r2SCAN ΔSCF on r2SCAN+rVV10 geometries run on amorphous SiO₂ with 4.1 OH groups/nm², C atom (in C3H8ClOSi; bonded to 2 H, C and Si) of the adsorbed product of the step O-Si(nPr)Cl2* + H2O → O-Si(nPr)Cl(OH)* + HCl (earlier: Si(nPr)Cl3 binds at O-H and loses Cl as HCl), adsorption density 0.69 nm⁻² (remark: not checked against measurements; one small patch, and a learned potential made the glass; the surface is metastable, as it has a lower form; the product may have lower forms) finished: core-level C 1s binding-energy shift (relative to C bonded to 2 H, C and Si in gaseous Si(nPr)Cl3) = -0.62 eV, initial-state part of the C 1s shift (relative to C bonded to 2 H, C and Si in gaseous Si(nPr)Cl3) = -0.22 eV, final-state (screening) part of the C 1s shift (relative to C bonded to 2 H, C and Si in gaseous Si(nPr)Cl3) = -0.40 eV